Task: estimate the PBEsol result for TiSn3S8 (R-3m).
Answer: lowest optical phonon frequency at Γ (imaginary shown as negative) -54.57 cm⁻¹

Task: estimate the MACE-MPA-0 (machine-learned potential) result for HfGeSi2O8 (P3m1).
Answer: lowest optical phonon frequency at Γ (imaginary shown as negative) -197.9 cm⁻¹

Q: What does PBE give for LaNbO4 (P-4m2)?
A: The lowest optical phonon frequency at Γ (imaginary shown as negative) is -236.2 cm⁻¹.

Q: What does SevenNet-l3i5 (machine-learned potential) give for AgAuMn2As2 (P-4m2)?
A: The lowest optical phonon frequency at Γ (imaginary shown as negative) is 18.17 cm⁻¹.

Q: What does PBEsol give for RuFeS4 (P2/m) (+1.5% (010) biaxial strain)?
A: The lowest optical phonon frequency at Γ (imaginary shown as negative) is 178.4 cm⁻¹.

Task: estimate the PBE result for CdZnO2 (P3m1) (+1.5% biaxial strain in the (0001) plane, other dimensions held).
Answer: lowest optical phonon frequency at Γ (imaginary shown as negative) 72.00 cm⁻¹

Q: What does Tersoff (force field) give for GeSi7 (Amm2) (pressure: 6 GPa)?
A: The lowest optical phonon frequency at Γ (imaginary shown as negative) is 134.7 cm⁻¹.

Q: What does SevenNet-l3i5 (machine-learned potential) give for SiGe9 (Imm2)?
A: The lowest optical phonon frequency at Γ (imaginary shown as negative) is 64.11 cm⁻¹.

Q: What does PBEsol give for wurtzite InN (P63mc) (+1.5% biaxial strain in the (0001) plane)?
A: The lowest optical phonon frequency at Γ (imaginary shown as negative) is 86.83 cm⁻¹.

Q: What does PBE give for MgCd2SSe2 (Imm2) (-2.4% (001) biaxial strain)?
A: The lowest optical phonon frequency at Γ (imaginary shown as negative) is 41.23 cm⁻¹.

Q: What does r²SCAN+D3(BJ) give for 2H-CuInO2 (P6_3/mmc) ((0001) in-plane biaxial strain of +3.6%, no out-of-plane cell relaxation)?
A: The lowest optical phonon frequency at Γ (imaginary shown as negative) is 41.76 cm⁻¹.

Q: What does revPBE give for In4AlN5 (I4/mmm)?
A: The lowest optical phonon frequency at Γ (imaginary shown as negative) is -255.0 cm⁻¹.